According to r2SCAN+rVV10//rev-vdW-DF2, the reaction Al(CH3CH(CH2)CH3)(iPr-amd)* → Al(CH3CH(CH2)CH3)* + iPr-amd* on Al/Ni-terminated NiAl(110) (iPr-amd: N,N'-diisopropylacetamidinate) (remark: this method puts whole depositions too far uphill) has a reaction energy with each species adsorbed separately of 0.43 eV.
At the ωB97M-V/C-PCM//B3LYP-D4 level, the aqueous reaction Si(OH)2(OSiH3)(CH(CH3)2) + H2O → Si(OH)3(CH(CH3)2) + SiH3(OH) (non-ionized species at 1 mol·L⁻¹ in pure water, solvent not modeled explicitly) (remark: checked against only a few measurements) shows a free energy of reaction ΔGr (T = 25 °C) of 7.9 kJ mol⁻¹.
According to r²SCAN, a Zn atom (bonded to 5 O at 1.92 to 2.22 Å) in amorphous In-Ga-Zn-O (In:Ga:Zn = 1:3:6) (melt-quench model no. 2, without defects) (remark: such values missed their lab check; a learned potential made the glass) has a C_Q(⁶⁷Zn) of -14.8 MHz and an EFG asymmetry parameter η of 0.69.
According to r2SCAN on r2SCAN+rVV10 geometries, a surface Cu atom (bonded to H and 9 Cu; 0.1 Å above the adsorbate-free surface's top heavy atom) beside intact adsorbed SiHMe3 on adsorbate-free Cu (111) facet (surface coverage 1.14 nm⁻²) has a net Bader charge of the copper atom in the ground state of 0.05 e and a Bader charge of Cu with the core hole (hole charge included) of 0.55 e.
According to HSE06 on r2SCAN geometries, an excess K atom in non-crystalline Al2SiO5 (charge state +1, EF at midgap, averaged over the lowest-energy site of each cell) (remark: not checked against measurements; a learned potential made the glass) has an E_sol vs. isolated K atom of -3.22 eV.
According to PBE0-D3(BJ) on r2SCAN+rVV10 geometries, the reaction Sc-O + H2O → Sc-OH + H-O of one molecule with one Sc-O bond in a-Sc2O3 (for one 2.02 Å Sc–O bond chosen for its low-energy transition state, attacked Sc coordinated by 6 O, leaving O by 3 Sc, Sc–O–Sc angles 98° and 123° to that bond) (remark: barely checked against measurements; a learned potential made the glass; other bonds change too; probably about 0.2 eV too low, to judge by coupled cluster on molecules; the search is unsure in glasses with a metal; the attacked bond doesn't fully break) has a TS energy (relative to the isolated molecule and bare glass) of -0.10 eV and an activation barrier ΔE‡ referenced to the molecule's most stable precursor state at the bond of 0.01 eV.
According to detailed balance with unit sticking on rev-vdW-DF2, Si(CH3)3(OC(CH3)(CHC(CH3)(O)))* on Ru(0001) (remark: this method missed its lab check on binding energies) has a log10(kd/s⁻¹) for desorption at 200 °C of -6.3, a log10(kd/s⁻¹) for desorption at 300 °C of -1.6 and a log10(kd/s⁻¹) for desorption at 400 °C of 1.7.
According to r²SCAN, Ti at the Mo(110)/TiN(001) coincidence interface (Mo replaced by a solute atom 3.2 Å from the interface, coverage one solute per 0.84 nm², 12 and 10 surface cells matched, relative rotation 26.2°, TiN strained -1.9% and -4.1%) (remark: not checked against measurements; an idealized interface, with no sites tried inside the TiN) has a solute segregation energy, referenced to a substitutional site in bulk Mo (negative values favour segregation) of 0.20 eV.
At the PBE0-D3(BJ)//ωB97X-D3(BJ) level, the gas-phase dissociative electron attachment e⁻ + Si(OMe)3(OAc) → Si(OMe)2(OAc) + OCH3⁻ (remark: not checked against measurements) shows a thermochemical reaction threshold ΔE(0 K) of 3.33 eV.
According to r2SCAN molecular dynamics, one impact of a neutral 15 eV Ar atom on single-layer MoS2 (incidence along the surface normal, impact parameters of 1.44 Å and 1.89 Å with respect to two first-layer S atoms, surface temperature 0 K, depth counted downward from the top host atom) (remark: one trajectory, not a mean) has a ΔPE at 1.3 fs of -0.02 eV, a ΔPE at 8.9 fs of 0.09 eV, a ΔPE at 16.6 fs of 0.90 eV, a ΔPE at 24.8 fs of 3.90 eV, a ΔPE at 32.7 fs of 7.67 eV and a ΔPE at 38 fs of 9.31 eV.
According to transition-state theory on optB88-vdW//r2SCAN+rVV10, aniline adsorbed on a-SiO2 substrate with 4.1 Si-CH3 sites per square nanometre (1.45 nm² supercell, gas pressure 10 Pa) (remark: not checked against measurements; one patch of a glass that a learned potential made; the slab may have a lower form) has a log10 of the equilibrium fractional coverage by the intact molecule at 250 °C, ignoring reactions of -3.6.
At the a collision-limit estimate on ωB97M(2)//PBE0-D3(BJ) level, the gas-phase reaction BH2F → BH2 + F (remark: not checked against measurements) shows a log10 of an upper bound on the high-pressure rate constant in s⁻¹ at 200 °C of -60.9, a log10 of an upper bound on the high-pressure rate constant in s⁻¹ at 300 °C of -47.3 and a log10 of an upper bound on the high-pressure rate constant in s⁻¹ at 400 °C of -37.7.
At the scalar-relativistic Hartree-Fock level, a neutral P atom interacting with a neutral Bi atom in vacuum (lowest potential curve found, separated-atom asymptote set to zero) (remark: not checked against measurements) shows a pair potential V(r) at r = 0.7 Å of 636.4 eV, a pair potential V(r) at r = 0.8 Å of 390.8 eV and a pair potential V(r) at r = 0.9 Å of 245.3 eV.
According to r2SCAN with HSE06 band edges, interstitial Ru (Ru_{i}) in cubic TiSrO3 (Pm-3m, no. 221) (chemical potentials referenced to the elemental phases) (remark: a lower state may be missing; not checked against measurements) has an energy of defect formation with the Fermi level at the gap centre of 3.71 eV and a thermodynamically stable charge state at EF = E_VBM + Eg/2 of 3 e.
At the rev-vdW-DF2 level, the band of the scissor of NH2 bonded to Hf and Si (one mode per cell) at the reacting site after the step N-H* + Hf(NMe2)4 → N-Hf(NMe2)3* + HNMe2 on β-Si3N4(0001) with 6.0 NH2/nm² and 6.0 NH/nm² (slab model with a cell area of 1.5 nm²) (remark: such values missed their lab check in r2SCAN+rVV10; the product may have lower forms) shows a harmonic vibrational frequency of 1533 cm-1.
According to r2SCAN ΔSCF on r2SCAN+rVV10 geometries, an N atom (bonded to 2 C and Si, and to Zr of the surface) of intact adsorbed SiMe3(NMe2) on hydroxylated monoclinic ZrO2(-111) surface (4.5 bridging OH/nm²) (surface coverage 0.75 nm⁻²) (remark: its lab check passed, but had no case like this; a bond of the surface opens) has a BE(N 1s) relative to E_vac of the surface prior to adsorption (single-line experimental calibration) of 403.55 eV.